Q: What does DFT (PBEsol) give for Y-doped rutile TiO₂ with 2 Y replacing Ti and 2 interstitial Li per 8 formula units (lowest arrangement found, stress-free, space group Ima2, the ideal rutile cell's axes a ≤ b, single domain at 0 K and fixed strain) (remark: the same calculation in r2SCAN+rVV10 missed its lab check; functionals disagree over twofold along one direction; functionals disagree on how polar it is; the cell is polar, so this may be a frozen ferroelectric's response; undoped rutile TiO2 comes out much too soft)?
A: The ⟨εs⟩ is 41.4, the static dielectric tensor component εaa is 37.0, the static relative permittivity along the b axis is 37.0 and the static εr along c is 50.0.

Task: estimate the r2SCAN+rVV10 result for Sr-Ge co-doped wurtzite AlN with 4.17% Sr and 4.17% Ge on the cation sites (stress-free, Al₄₄Sr₂Ge₂N₄₈ SQS supercell, one configuration).
Answer: volumetric mass density 3.517 g/cm³, ω_eff,⊥ of the polar phonons (⊥ c) 645 cm^-1 and effective polar phonon frequency parallel to c 558 cm^-1

Q: What does RPA+rSE@PBEsol//r2SCAN+rVV10 give for GaMe3 adsorbed on hydroxylated monoclinic ZrO2(-111), with 4.5 bridging OH per nm² (coverage 0.75 per nm², intact) (remark: not checked against measurements; a bond of the surface opens)?
A: The electronic adsorption energy ΔE_ads, exothermic negative is -1.27 eV.

Task: estimate the HSE06 hybrid DFT result for Cl_S in free-standing monolayer 2H-MoS₂ under 2% biaxial tensile strain (remark: a lower bound, as the guest's own compounds aren't counted; not checked against measurements).
Answer: E_f (q = 0, Mo-rich, μ_Cl from Cl₂ gas) -0.25 eV and E_f (q = 0, S-rich, μ_Cl from Cl₂ gas) 1.20 eV

Q: What does r2SCAN-D4/SMD//B3LYP-D4 give for the aqueous cleavage of the Ge-Ge bond of GeH(GeH3)(SiH3)-GeH3 (a cluster model of SiGe) by OH⁻ (3 further explicit waters, etchant at 1 mol/L, direct path with no adduct) (remark: this method missed its lab check; ωB97M-V's barriers for Ge and SiGe are far above those from measured etch rates)?
A: The largest free energy barrier at 25 °C measured from the reactants or any preceding minimum is 99.9 kJ/mol and the log10 of the Eyring rate constant per bond (s⁻¹) at 25 °C and 1 M etchant is -4.7.

Q: What does LAK on r2SCAN geometries give for an O atom (bonded to 2 In and 2 Zn; 3.09 Å from the defect) at an O vacancy (charge 0; the missing O was bonded to 2 In and 2 Zn; nearest metals Zn at 2.1 Å, In at 2.3 Å, Zn at 2.3 Å, In at 2.5 Å and Zn at 2.9 Å) in amorphous In-Ga-Zn oxide (In:Ga:Zn = 5:1:6) (remark: such values missed their lab check; a learned potential made the glass; it may ionize in a larger cell)?
A: The nuclear quadrupole coupling constant C_Q of ¹⁷O is -2.97 MHz.

Q: What does DFT (PBEsol) give for Mg-doped m-HfO₂ (P21/c), 3.12 cat% Mg, with 1.56% compensating O vacancies (epitaxially strained to the (111) plane of the polar phase at -2% biaxial strain, in its own lowest-energy orientation, single Hf₃₁MgO₆₃ SQS) (remark: not checked against measurements; the monoclinic phase is strongly distorted)?
A: The theoretical Eg (counting any defect levels) is 4.04 eV.

Task: estimate the HSE06-D3(BJ)//r2SCAN+rVV10 result for the reaction SiMe2(nBu)(NMe2) → SiMe2(nBu)* + NMe2* (SiMe2(nBu)(NMe2) = butyl(dimethylamino)dimethylsilane) on amorphous Al₂O₃ film surface with an areal OH density of 7.2/nm² (supercell area of 2.22 nm²) (remark: not checked against measurements; one patch of a glass that a learned potential made; the slab has a lower form).
Answer: ΔEr for forming the adsorbed products from the non-interacting reactants 0.00 eV

Task: estimate the scalar-relativistic r2SCAN result for the Li + Ti system (two neutral atoms in free space) (lowest electronic state obtained, classical binary collision, repulsive part of the potential only, titanium on lithium at rest, incident energy in the lab frame) (remark: not checked against measurements).
Answer: elastic stopping cross section at 790 eV 281 eV Å², elastic stopping cross section at 2369 eV 394 eV Å², elastic stopping cross section at 7897 eV 513 eV Å² and elastic stopping cross section at 23692 eV 540 eV Å²

Q: What does r2SCAN on HSE06 geometries give for Fe on the Si site in quartz (O₂Si) (P3₂21) (charge -2, spin 2, about C2 symmetry, nucleus: Si with 4 O at 1.55 to 1.65 Å, 3.14 Å from the atom with the most spin, mean of 2 alike) (remark: the isotropic part lacks core polarization)?
A: The ²⁹Si isotropic hyperfine coupling constant is -4.04 MHz and the axial component b of the ²⁹Si hyperfine tensor (A∥ = a + 2b) is -0.45 MHz.

Q: What does PBE0-D3(BJ)//ωB97X-D3(BJ) give for the reactant complex of the gas-phase reaction Hf(CH3O)3Cp + SiH(OSiH3)3 → Hf(Si(OSiH3)3)(CH3O)2Cp + CH3OH (singlet; second reactant: a molecular model of a hydride; surface modeled: silica) (remark: not checked against measurements)?
A: The enthalpy relative to the separated reactants at 298 K is -48.2 kJ/mol.

Q: What does r2SCAN+rVV10 give for polar Pca2₁ ZrO₂ containing La on 6.25% of cation sites together with compensating O-site vacancies on 1.56% of O sites ((001) film, -1% biaxial strain, Zr₃₀La₂O₆₃ SQS cell, single domain, axis 1 = long axis, axis 3 ∥ P (fluorite reference)) (remark: not checked against measurements)?
A: The second-order elastic constant C44 is 83 GPa, the second-order elastic constant C55 is 82 GPa and the second-order elastic constant C66 is 116 GPa.